DFT results

| compound | symmetry | method | remark | electron effective mass [m_e] |
|---|---|---|---|---|
| Cs2BaCl2Br2 | I4/mmm, tetragonal | mBEEF | - | 0.47 |
| Fr2KSbH2F4 | I4/mmm | HSE06 | - | 0.70 |
| Pb5SnSe3Te3 | P3m1, trigonal | TASK | - | 0.26 |
| Cu2ZnBr4 | I-42m, tetragonal | PBEsol | - | 0.22 |
| CoSnCl4F2 | P-1 | HSEsol | - | 0.61 |
| K2MgSiTe4 | I-4, tetragonal | rMGGAC | - | 0.76 |
| Cs2NaIrCl6 | P-3m1, trigonal | MS-PBEl | doubtful | 1.89 |
| KNbO2 | R3m | r2SCAN | - | 0.71 |
| KIrTe2 | P6_3/mmc, hexagonal | r2SCAN | - | 0.28 |
| Ba2SbH | P4/nmm, tetragonal | LDA | - | 0.15 |
| Cu2CdSiSTe2Se | Cm, monoclinic | PBEsol | doubtful: the gap is so narrow that the bands may be inverted | 0.08 |
| SrPbSSe | R3m | mTASK | - | 0.33 |
| CsAuCl6 | R-3, rhombohedral | r2SCAN+D3(BJ)-ATM | doubtful | 2.82 |
| Cs6AgAuO2 | P-6m2, hexagonal | r2SCAN+D4 | - | 0.56 |
| BaSeBr | Immm, orthorhombic | M11-L | - | 0.60 |
| BaSnS3 | R-3c, rhombohedral | r2SCAN | - | 1.42 |
| MgCd4S5 | I-4, tetragonal | PBEsol+D3(BJ) | - | 0.16 |
| TiAsPO6F2 | P3m1 | rVV10 | doubtful | 1.09 |
| La4Te3SeS3 | C2, monoclinic | r2SCAN | - | 0.57 |
| HfSnSSe3 | P3m1 | GLLB-SC | - | 0.43 |
| KRb2Nb3O9 | P3m1, trigonal | PBEsol | - | 0.79 |
| RbGaGeCl6 | P312, trigonal | LDA | - | 0.86 |
| ZnCdGeSe4 | I-4, tetragonal | LDA | - | 0.15 |
| CsRb3C4N4 | Fmm2, orthorhombic | PBEsol | doubtful | 1.19 |